Computed values

orthorhombic lead monoxide in #64 was studied in r2SCAN+rVV10 (remark: doubtful), where its mean electron effective mass equals 0.27 m_e.

orthorhombic Cd₅SSe₂Te₂ in #44 was studied in LDA, where its mean electron effective mass equals 0.04 m_e.

K2TaNbO6 in R3m (at 6 GPa) was studied in GLLB-SC, where its mean electron effective mass equals 0.52 m_e.

Within r2SCAN, hexagonal yttrium orthoaluminate in #194 (uniaxially strained by -2.4% along [11̄00], zero transverse strain) is found to have a mean electron effective mass of 0.42 m_e.

monoclinic bismuth disulfide in #12 (+1.6% strain applied along the [100] axis) was studied in SCAN (remark: doubtful), where its mean electron effective mass equals 0.37 m_e.

monoclinic CuLi₂TeS₃I in #8 (+1% (010) biaxial strain) was studied in PBE+D3, where its mean electron effective mass equals 0.39 m_e.

Within PBEsol, monoclinic ordered Ge₀.₁₂₅Si₀.₈₇₅ in #8 (+1.2% (001) biaxial strain) (remark: doubtful: the gap is so narrow that the bands may be inverted) is found to have a mean electron effective mass of 0.26 m_e.

Within PBEsol, cubic Ag₂Mg₃Te₄ in #215 is found to have a mean electron effective mass of 0.09 m_e.

Mo4S3Se3Te2 in Pm was studied in PBE+D3(BJ) (remark: doubtful), where its mean electron effective mass equals 0.53 m_e.

GaAl2B3N6 in Cm (+1.5% uniaxial strain along [010], other dimensions held) was studied in vdW-DF-C09, where its mean electron effective mass equals 0.56 m_e.

chalcopyrite BeSiN2 in I-42d was studied in PBE, where its mean electron effective mass equals 0.36 m_e.

Within r2SCAN, tetragonal yttrium oxytelluride in #139 is found to have a mean electron effective mass of 1.68 m_e.

trigonal GaIn₃Se₃S in #156 was studied in PBE+D3(BJ), where its mean electron effective mass equals 0.09 m_e.

trigonal Zn₆SeTe₅ in #156 (-2% strain applied along the [11̄00] axis) was studied in vdW-DF-cx, where its mean electron effective mass equals 0.12 m_e.

Within GLLB-SC, tetragonal Zr₂SrBaO₆ in #123 (+6.75% shear, axes [100] and [001]) is found to have a mean electron effective mass of 0.58 m_e.

Within PBE, ScGaAl2N4 in Cm is found to have a mean electron effective mass of 0.28 m_e.